MgAs₄ (space group P4₁2₁2); r2SCAN+rVV10; shear modulus: 31 GPa; Young's modulus: 78 GPa
FeCo₄As₄ (space group I4/m); DFT (r2SCAN); shear modulus: 56 GPa; Young's modulus: 145 GPa
BaPt₄P₆ (space group C2/c); DFT (r2SCAN); shear modulus: 80 GPa; Young's modulus: 204 GPa
Ti₂₁W₂O₄₈ (space group P222); r2SCAN+U; shear modulus: 57 GPa; Young's modulus: 155 GPa
Sc2Al2S2F7 (space group I4/mmm); DFT (r2SCAN); shear modulus: 65 GPa; Young's modulus: 162 GPa
TiV₂O₄(OH)₂ (space group Pnma); r2SCAN+U; shear modulus: 60 GPa; Young's modulus: 153 GPa
La₃CuS₅ (space group Pnma); DFT (r2SCAN); shear modulus: 32 GPa; Young's modulus: 84 GPa
Sc₅Pd₄Pt₅ZnSn₄ (space group I4̄); DFT-LDA; shear modulus: 36 GPa; Young's modulus: 101 GPa
CeMn₇Pt₂₄ (space group Pm3̄m); DFT (r2SCAN); shear modulus: 79 GPa; Young's modulus: 213 GPa
ThPd₃ (space group R3̄m); DFT (r2SCAN); shear modulus: 50 GPa; Young's modulus: 135 GPa
BaPt₂O₄ (space group P1̄); DFT (r2SCAN); shear modulus: 43 GPa; Young's modulus: 116 GPa
MgSiTe₃ (space group P1̄); DFT (PBEsol); shear modulus: 9 GPa; Young's modulus: 25 GPa
CaBi2O6 (space group P-31m); r2SCAN+rVV10; shear modulus: 45 GPa; Young's modulus: 116 GPa
Co₂WN₃ (space group Cm); DFT (r2SCAN); shear modulus: 49 GPa; Young's modulus: 133 GPa
LaPtSi (space group I4₁md); DFT (r2SCAN); shear modulus: 39 GPa; Young's modulus: 106 GPa
Ti₄O₅ (space group I4/m); r2SCAN+U; shear modulus: 100 GPa; Young's modulus: 253 GPa
K2Ge2SiO7 (space group P21); DFT (r2SCAN); shear modulus: 34 GPa; Young's modulus: 87 GPa
Cs₂SiP₂ (space group Ibam); DFT (r2SCAN); shear modulus: 9 GPa; Young's modulus: 22 GPa
Sr₄InO₅ (space group I4); DFT (r2SCAN); shear modulus: 46 GPa; Young's modulus: 118 GPa
CsZr4N5 (space group P63/mmc); r2SCAN+rVV10; shear modulus: 91 GPa; Young's modulus: 231 GPa
Ra₂CeO₄ (space group I4/mmm); DFT (r2SCAN); shear modulus: 38 GPa; Young's modulus: 101 GPa
In₂AlSb₃ (space group I4̄m2); r2SCAN+rVV10; shear modulus: 25 GPa; Young's modulus: 65 GPa
CrMn₄Si₂ (space group Ibam); DFT (r2SCAN); shear modulus: 72 GPa; Young's modulus: 170 GPa
Bi₁₄Mg₃Ni₅As₂O₄₈ (space group Cmmm); r2SCAN+U; shear modulus: 71 GPa; Young's modulus: 185 GPa